When the removal of one surface atom as GeS(g) on initially bare Ge(100), with buckled dimers (p(2×2)), after adsorbing 6.3 S per nm² (1.28 nm² cell) is calculated with HSE06//r2SCAN+rVV10 (remark: not checked against measurements; a rebuilt layer, which a real surface needn't reach; an upper bound), the removal energy at the easiest site found, with any ligands taken from the surface is 2.14 eV.
We ran RPBE//r2SCAN+rVV10 on the removal of one surface atom as SiI2(g) on I adsorbed on clean Si(111)-2×2 (adatom and rest-atom structure), 10.4 atoms/nm² (1.53 nm² cell) (remark: not checked against measurements; a rebuilt layer, which a real surface needn't reach; an upper bound) and found that its removal energy at the easiest site found, with any ligands taken from the surface is 1.17 eV.
We ran HSE06//r2SCAN+rVV10 on the removal of one surface atom as SiH(g) on (11-20) face of 4H-SiC, initially bare, after uptake of 14.9 H per square nanometre (1.07 nm² cell) (remark: not checked against measurements; an upper bound) and found that its removal energy at the easiest site found, with any ligands taken from the surface is 9.32 eV.
We ran r2SCAN+rVV10 on the removal of one surface atom as AgH(g) on bare Ag(111) following hydrogen adsorption, 10.4 × 10¹⁴ cm⁻² H added (0.86 nm² cell) (remark: not checked against measurements; an upper bound) and found that its removal energy at the easiest site found, with any ligands taken from the surface is 3.51 eV.